Crystal & Symmetry & Case & Theory & Density of states within about 0.4 eV of the Fermi level [states/eV per atom] \\
\hline
HfTiSn2S5Se3 & Pm, monoclinic & - & LDA & 0.257 \\
TiMoS4 & P-6m2, hexagonal & Bi-on-Mo substitution, 1 in 4 & optB88-vdW & 0.419 \\
AgCuIn4 & I422, tetragonal & - & PBE+D3 & 0.383 \\
HfZrNbN3 & P21/m & - & PBE & 0.338 \\
MoNbS4 & P-6m2, hexagonal & neutral S-site vacancy (next to 3 Nb), 24-atom cell & r2SCAN & 0.247 \\
Nb2RuPt & P4/mmm, tetragonal & neutral Nb-on-Pt antisite defect, 32-atom cell & r2SCAN & 0.718 \\
CoNi3Ge2Si2 & Pm, monoclinic & - & PBEsol & 0.315 \\
W3MoS4Te4 & Pm & Br substituting for S (site 2 of 4), 1 in 8 & r²SCAN+D3(BJ) & 0.263 \\